Computed values

compound; symmetry; system; theory; remark; surface energy σ [J/m^2]; experiment
ilmenite NiTiO3; R-3; (0001) surface, 13.6 Å film; PBEsol; -; 1.50; -
orthorhombic ZrPtGe2; Pmn21; (1 0 0) facet, 4.1 Å thin film; LDA; doubtful: it includes the strain energy of another functional's geometry; 1.49; -
rock-salt HfN; Fm-3m; (001) surface, 11.2 Å film; PBEsol; -; 1.74; -
β-cobalt metal; -; (1 1 0) facet, 6.1 Å thin film; SevenNet-0 (machine-learned potential); -; 2.33; Co (Fm-3m): mean surface energy 1.95 J/m² (solid at melting point)
Cd2SeTe; P3m1; (11-20) surface, 9.1 Å film; PBE; -; 0.17; -
WGe2; I4/mmm; (001) surface, 16.6 Å film; rVV10; doubtful: it includes the strain energy of another functional's geometry; 1.50; -
monoclinic Cu3Al2; C2/m; (1 0 0) facet, 10.6 Å thin film; PBEsol; -; 1.67; -
cubic tantalum metal (Ta); Im-3m; (1 1 0) facet, 11.7 Å thin film; CHGNet 0.3.0 (machine-learned potential); -; 1.92; Ta (Im-3m): mean surface energy 2.5 J/m² (solid at melting point)
monoclinic ordered Hf0.5Ti0.5O2; P21; (1 0 0) facet, 4.9 Å thin film; PBEsol; -; 1.32; -
α-tin(II) sulfide; -; (0 1 0) facet, 8.1 Å thin film; WC; doubtful: it includes the strain energy of another functional's geometry; 0.43; -
monoclinic CoNiSi2; P21; (0 0 1) facet, 4.4 Å thin film; PET-OMat-S (machine-learned potential); -; 1.27; -
tetragonal tungsten silicide; -; (0 0 1) facet, 7.8 Å thin film; PBE; doubtful: it includes the strain energy of another functional's geometry; 2.46; -
orthorhombic KNa2Cl3; Immm; (0 1 0) facet, 11.8 Å thin film; PET-OMat-S (machine-learned potential); -; 0.11; -
zinc-blende indium(III) phosphide; F-43m; (1 1 0) facet, 4.2 Å thin film; LDA; doubtful: it includes the strain energy of another functional's geometry; 0.69; surface energy 0.86 J/m² ((110) face, fracture surface energy)
tetragonal niobium monophosphide (NbP); I41md; (1 1 0) facet, 7.0 Å thin film; WC; doubtful: it includes the strain energy of another functional's geometry; 2.53; -
AgCuGa2O4; P-6m2; (11-20) surface, 6.0 Å film; SevenNet-0+D3(BJ) (machine-learned potential); -; 1.10; -